Calculated properties

| compound | symmetry | system | functional | remark | result |
|---|---|---|---|---|---|
| a-In–Ga–Zn–O with cation ratio In:Ga:Zn = 2:1:2 | - | Zn atom (bonded to 4 O; 2.38 Å from the defect) at interstitial H (charge -1; as a hydroxyl; nearest metals Zn at 2.4 Å, Ga at 2.5 Å, Ga at 2.6 Å, In at 2.8 Å and Ga at 2.8 Å) | r2SCAN | not checked against measurements; a learned potential made the glass; the structure isn't a minimum in HSE06; it may ionize in a larger cell; metals trap two of the electrons, and in HSE06 such forms are almost never as stable as charge +1; includes a lasting rearrangement of the glass; without the cell's charged background, about 0.2 eV higher per unit of positive charge; with the core hole its sign may differ | Zn 1s XPS binding energy shift (initial-state approximation) referenced to the mean of all Zn sites in the defect-free film 0.33 eV; change in the atom's initial-state Zn 1s binding energy on introducing the defect 0.10 eV |
| cyclo[CH(SiCl2)CHCHCHCH] adsorbed on Si-terminated HfSi(210) (axes b < c < a) | - | - | RPBE//rev-vdW-DF2 | the same calculation in rev-vdW-DF2 missed its lab check | formation energy relative to HCl(g), SiH4(g), CH4(g) and H2(g) 4.50 eV |
| Si4O5N2 in non-crystalline form | - | reaction Si-N + HF → Si-F + H-N of one molecule with one Si-N bond, one bond chosen for a low TS, 1.62 Å long, coordination 3 N + 1 O at the attacked Si and 2 Si at the leaving N, angle at that N 142° | PBE0-D3(BJ) on r2SCAN+rVV10 geometries | a learned potential made the glass; the highest of 3 saddles; the attacked bond doesn't fully break; a higher saddle may lie on the way | calculated Eg (Γ point, TS) 6.43 eV |
| low-density amorphous structure of InGaZnO4 at 5.24 grams per cubic centimetre | - | Zn atom (bonded to 4 O; 2.65 Å from the defect) at interstitial H (charge -1; as H on metal; nearest metals In at 1.8 Å, Zn at 2.7 Å, Zn at 2.7 Å, Ga at 2.9 Å and Ga at 3.3 Å) | r2SCAN | such values missed their lab check; a learned potential made the glass; usually not the lowest form at this charge | ⁶⁷Zn NQCC (C_Q) -16.5 MHz; quadrupole asymmetry parameter η 0.08 |
| 3C-SiC | F-43m | K on Si's site | DD-RSH-CAM | - | highest thermodynamically stable charge state 1 e; lowest charge state that is stable -1 e |
| amorphous Al2O3 surface with an OH density of 7.2 nm⁻² | - | inhibitor layer of (dimethylamino)dimethyl(3,3,3-trifluoropropyl)silane (bound by SiMe2(C2H4CF3)(NMe2) + H* → SiC5H10F3* + C2H7N), 1.11 nm² supercell | HSE06-D3(BJ)//r2SCAN+rVV10 | r2SCAN+rVV10 missed its lab check on layers' densities and losses; one patch of a glass that a learned potential made; the slab has a lower form | saturation packing density, limited by available sites or by a loss of over 0.5 eV in energy gain relative to the first molecule 2.7 molecules per nm² |
| aqueous-phase scission of the Si-C linkage by F⁻ in the Si(OH)F2-CH3 cluster representing a low-κ organosilicate dielectric | - | 3 additional explicit water molecules, 1 M etchant, associative mechanism | ωB97M-V/SMD//B3LYP-D4 | this method missed its lab check | gas-phase electronic energy term in the Gibbs free energy barrier ΔG‡ at 25 °C 40.0 kJ/mol; continuum solvation correction ΔΔG_solv to the free-energy barrier at 25 °C 41.4 kJ/mol; zero-point energy contribution to the Gibbs free energy of activation at 25 °C 6.0 kJ/mol; thermal enthalpy correction to ΔG‡ (excluding ZPE) at 25 °C -7.2 kJ/mol; entropy correction (-TΔS) to the Gibbs activation energy at 25 °C 71.3 kJ/mol |
| amorphous In-Ga-Zn oxide (In:Ga:Zn = 5:1:3) | - | In atom (bonded to 5 O at 2.03 to 2.22 Å), defect-free, quenched sample 2 | LAK on r2SCAN geometries | such values missed their lab check, which had only other elements; a learned potential made the glass | ¹¹⁵In nuclear quadrupole coupling constant (C_Q) -212 MHz |
| a-In–Ga–Zn–O with cation ratio In:Ga:Zn = 1:2:1 | - | O atom (bonded to 2 Ga and 1 Zn; 3.28 Å from the defect) at interstitial H (charge +1; as a hydroxyl; nearest metals Ga at 2.5 Å, Ga at 2.5 Å, In at 2.6 Å, Ga at 2.9 Å and Ga at 3.3 Å) | r2SCAN | not checked against measurements; a learned potential made the glass; without the cell's charged background, about 0.2 eV higher per unit of positive charge; with the core hole its sign may differ | O 1s XPS binding energy shift (initial-state approximation) referenced to the mean of all O sites in the defect-free film 0.23 eV; change in the atom's initial-state O 1s binding energy on introducing the defect 0.16 eV |
| monoclinic HfO2 | - | tellurium atom occupying an oxygen lattice site (Te_O), at the O site with 3 Hf neighbors (average distance 2.08 Å), spin moment 0 μB in the +2 charge state and 1 μB in the +1 charge state | r2SCAN | it has rearranged away from the named sites; one charge is never the lowest (negative U); such values missed their lab check | FWHM at 0 K of the luminescence from electron capture by a centre of charge +2 0.50 eV |
| CH3NC(CH3)N(ads) → CH3C(N)NCH2(ads) + H(ads) on the Cu(111) surface | - | - | harmonic transition-state theory on r2SCAN+rVV10//rev-vdW-DF2 | the same calculation in rev-vdW-DF2 missed its lab check on barriers | log10(kf/s⁻¹) at 200 °C 1.4; log10(kf/s⁻¹) at 300 °C 3.3; log10(kf/s⁻¹) at 400 °C 4.7; log10 of the backward rate constant in site⁻¹ s⁻¹ at 300 °C and unit coverages 8.7 |
| amorphous Ga-Zn oxide (Ga:Zn = 1:2) | - | Ga atom (with a share of the trapped electrons; neighbours O at 1.86, 1.89 and 1.97 Å; nearest metal Zn at 2.35 Å; 3.22 Å from the defect) at an O vacancy holding one H (charge -1; as H on metal; the missing O was bonded to 2 Ga and 1 Zn; nearest metals Zn at 1.6 Å, Ga at 1.8 Å, Zn at 3.0 Å, Ga at 3.2 Å and Zn at 3.3 Å) | LAK ΔSCF on r2SCAN geometries | not checked against measurements; a learned potential made the glass; metals trap two of the electrons, and in HSE06 such forms are almost never as stable as charge +1; without the cell's charged background, about 0.2 eV higher per unit of positive charge | Ga 2p BE shift vs. mean Ga BE of the defect-free film -0.54 eV |